Computed values

When an O atom (bonded to 2 In and 2 Zn; 2.98 Å from the defect) at an O vacancy (charge 0; the missing O was bonded to 2 In, 1 Ga and 1 Zn; nearest metals Ga at 2.0 Å, Zn at 2.5 Å, In at 2.6 Å, In at 2.9 Å and Zn at 3.3 Å) in amorphous InGaZnO4 of low density (4.75 g/cm³) is calculated with HSE06 on r2SCAN geometries (remark: such values missed their lab check; a learned potential made the glass; the sign means little, as η is near 1), the quadrupole coupling C_Q of ¹⁷O is -2.75 MHz.